DFT results

When Al2As2GaP(100) (No. 119) (8.0 Å film) is calculated with PBE, the average nearest-neighbor distance is 2.411 Å, the extent of the slab's atomic coordinates along the surface normal is 6.565 Å and the shortest interatomic distance d_min is 2.351 Å.
When GeN2Zn(10-10) (No. 166) (5.2 Å film) is calculated with PBE, the average nearest-neighbor distance is 1.935 Å, the extent of the slab's atomic coordinates along the surface normal is 6.992 Å and the shortest interatomic distance d_min is 1.888 Å.
When InN2Sc(110) (No. 123) (4.6 Å film) is calculated with PBEsol, the average nearest-neighbor distance is 2.182 Å, the extent of the slab's atomic coordinates along the surface normal is 2.379 Å and the shortest interatomic distance d_min is 2.089 Å.
We ran LDA on Mn3Pt(0001) (No. 194) (4.0 Å film) (remark: doubtful) and found that its average nearest-neighbor distance is 2.291 Å, its extent of the slab's atomic coordinates along the surface normal is 1.962 Å and its shortest interatomic distance d_min is 2.223 Å.
When CoCuSi2(010) (No. 31) (5.2 Å film) is calculated with PBE, the average nearest-neighbor distance is 2.321 Å, the extent of the slab's atomic coordinates along the surface normal is 4.013 Å and the shortest interatomic distance d_min is 2.256 Å.
When an ultrathin sheet of monoclinic InSe (2 layers) is calculated with PBE+D3(BJ), the average nearest-neighbor distance is 2.680 Å, the vertical height h between the lowest and highest atoms is 7.924 Å and the mean interlayer spacing ⟨d⟩ is 4.621 Å.
When the (0001) surface of quartz (O2Si) (No. 154) (7.3 Å film) is calculated with PBEsol, the average nearest-neighbor distance is 1.588 Å, the extent of the slab's atomic coordinates along the surface normal is 6.443 Å and the shortest interatomic distance d_min is 1.524 Å.
When fluorite CaF2(111) (15.7 Å film) is calculated with PBEsol, the average nearest-neighbor distance is 2.342 Å, the extent of the slab's atomic coordinates along the surface normal is 14.11 Å and the shortest interatomic distance d_min is 2.333 Å.
When a (10-10) film of Nb2C (about 8 Å thick, with W for the outermost Nb) is calculated with PBE, the average nearest-neighbor distance is 2.132 Å, the vertical height h between the lowest and highest atoms is 6.443 Å and the minimum distance d_min from a substitution site to any atom in the rest of the slab is 2.046 Å.
We ran PBEsol on hcp Rh(0001) (No. 194) (4.3 Å film) and found that its average nearest-neighbor distance is 2.614 Å, its extent of the slab's atomic coordinates along the surface normal is 2.100 Å and its shortest interatomic distance d_min is 2.614 Å.
When the (110) surface of MnZn (Pm-3m) (6.2 Å film) is calculated with PBEsol, the average nearest-neighbor distance is 2.543 Å, the extent of the slab's atomic coordinates along the surface normal is 4.334 Å and the shortest interatomic distance d_min is 2.539 Å.
When NiPtSi2(100) (No. 31) (3.5 Å film) is calculated with PBE, the average nearest-neighbor distance is 2.248 Å, the extent of the slab's atomic coordinates along the surface normal is 1.801 Å and the shortest interatomic distance d_min is 2.201 Å.